First-principles data

When a Zn atom (neighbours O at 1.94, 2.07 and 2.08 Å; nearest metal In at 2.82 Å; 1.66 Å from the defect) with the most spin in its sphere at an O vacancy with one H 3.0 Å away (charge 0; as H on metal; the missing O was bonded to 1 In, 1 Ga and 1 Zn; the metals nearest to the vacant site are Zn at 1.7 Å, In at 2.1 Å, Ga at 2.5 Å, Zn at 3.2 Å and Zn at 3.5 Å) in amorphous InGaZnO4 (cooled at 270 K/ps) is calculated with LAK on r2SCAN geometries (remark: not checked against measurements; a learned potential made the glass; the isotropic part lacks core polarization; this form is never the stable one in HSE06), the isotropic ⁶⁷Zn hyperfine coupling constant is 406 MHz, the ⁶⁷Zn hyperfine principal value (smallest in magnitude) is 395 MHz, the ⁶⁷Zn hyperfine coupling A_yy (intermediate-magnitude principal value) is 396 MHz and the principal ⁶⁷Zn HFCC (largest in magnitude) is 428 MHz.